Simulation summary

formula; symmetry; theory; remark; Ba₃In₂O₆–Ba₃Al₂O₆ mixing energy (I4/mmm endmembers as reference) [meV per atom]
orthorhombic ordered Ba₃Al₁.₅In₀.₅O₆; Amm2; DFT-r2SCAN; doubtful: the cell and its end members may not have kept one structure; 3.839